First-principles data

We ran mBJ on CuMg₂TeO₆ (space group P1) and found that its largest spin moment on one atom is 0.816 μB. When the (110) surface of Cs2CrF6 (space group Fm-3m) (6.3 Å film) is calculated with PBEsol, the largest spin moment on one atom is 1.676 μB. We ran HISS on MnAgSe₂ (space group R3m) (remark: not the ground state) and found that its largest spin moment on one atom is 4.271 μB. We ran BLYP on Hf substituting for Ba in Ruddlesden-Popper Ba2ZrO4 (space group I4/mmm) (1 in 10) and found that its largest spin moment on one atom is 0.005 μB. We ran OFR2 on americium(III) chloride (AmCl₃) (space group P6₃/m) and found that its largest spin moment on one atom is 6.015 μB. When CoBaTe₂O₈ (space group C2/m) is calculated with HSE06, the largest spin moment on one atom is 2.689 μB. When a two-dimensional structure of Pd₂CrO₆ (space group C2/m) (1L nanosheet) is calculated with N12, the largest spin moment on one atom is 1.950 μB. When a neutral Te-on-Pd antisite (site 4 of 4) in Pd9Ni2Te (space group P4/mmm) (24-atom cell) is calculated with HSE06, the largest spin moment on one atom is 1.562 μB. When the (101) facet of potassium manganese chloride (KMnCl₃) (space group P4/mbm) (film 8.1 angstroms in thickness) is calculated with PBEsol (remark: not the ground state), the largest spin moment on one atom is 4.339 μB. When ReAgKBrCl₅ (space group P1) is calculated with PBEsol, the largest spin moment on one atom is 2.090 μB and the energy of mixing from KAgReCl6 and KAgReBr6 in the P312 structure is -0.809 meV/atom. When samarium oxyfluoride (SmOF) (space group R3̄m) is calculated with HISS, the largest spin moment on one atom is 4.921 μB. When a (110) film of Cs2TlVF6 (about 13 Å thick, with Cl for the outermost F) is calculated with HSE06, the largest spin moment on one atom is 1.651 μB. We ran r²SCAN+rVV10 on GaFeCsF₆(112̄0) surface (space group P312) (film 10.8 angstroms in thickness) and found that its largest spin moment on one atom is 3.582 μB. When Fe₂GeO₅(010) surface (space group Cmcm) (film 9.8 angstroms in thickness) is calculated with HSE12s, the largest spin moment on one atom is 4.186 μB. We ran HSE06 on MnSc₂Mg₂S₆(110) surface (space group C2/m) (film 5.2 angstroms in thickness) and found that its largest spin moment on one atom is 4.548 μB. We ran r²SCAN+rVV10 on copper metasilicate (CuSiO₃) (space group P2₁/m) (remark: not the ground state) and found that its largest spin moment on one atom is 0.696 μB. When MoSmO₄ (space group I4₁/amd) is calculated with HSE06, the largest spin moment on one atom is 5.071 μB. When NiCdF₄ (space group Cmmm) is calculated with LDA+U, the largest spin moment on one atom is 1.757 μB. We ran HSE06 on Pt substituting for Cu (6-fold site) in CuFeSe2 (space group P-42m) (1 in 8) (remark: doubtful) and found that its largest spin moment on one atom is 3.615 μB. We ran HSE06 on CrCsSe₂(112̄0) surface (space group R3̄m) (film 9.6 angstroms in thickness) and found that its largest spin moment on one atom is 3.286 μB. We ran PBEsol on cesium manganese chloride (CsMnCl₃) (space group R3m) and found that its largest spin moment on one atom is 4.364 μB. When Cu₂AuAgF₁₂ (space group C2) is calculated with PBEsol, the largest spin moment on one atom is 0.302 μB and the energy of mixing from AgCuF6 and AuCuF6 in the P312 structure is -11.09 meV/atom. We ran HSE06 on CmO₂(110) surface (space group Fm3̄m) (film 9.5 angstroms in thickness) and found that its largest spin moment on one atom is 5.931 μB. We ran HSEsol on the (11-20) surface of RbLiRuF6 (space group P312) (7.9 Å film) and found that its largest spin moment on one atom is 3.053 μB. We ran BEEF-vdW on LiNbO3-type nickel titanate (remark: not the ground state) and found that its largest spin moment on one atom is 1.525 μB. Measurements on NiTiO3 (trigonal, R-3) find an ordered moment of 2.2 μB (for Ni, 4.2 K). We ran HISS on double perovskite NiMnSc₂O₆(010) surface (film 8.0 angstroms in thickness) (remark: not the ground state) and found that its largest spin moment on one atom is 2.782 μB. We ran PBEsol+U on NiMnSe₂O₈ (space group P3̄m1) (remark: not the ground state) and found that its largest spin moment on one atom is 4.726 μB. When MoRaF₆ (space group R3̄m) is calculated with r2SCAN, the largest spin moment on one atom is 1.292 μB. We ran r2SCAN on CrThS₃(100) surface (space group Pnma) (film 3.5 angstroms in thickness) (remark: not the ground state) and found that its largest spin moment on one atom is 3.541 μB. We ran v2-sregTM on CrK₃O₈ (space group I4̄2m) and found that its largest spin moment on one atom is 1.131 μB. We ran HSE06 on Al₁₅Fe₉O₃₂ (space group C2/m) (remark: not the ground state) and found that its largest spin moment on one atom is 4.097 μB. When Ba2ZrMnO6 (space group Fm-3m) is calculated with TASK (remark: not the ground state), the largest spin moment on one atom is 3.058 μB.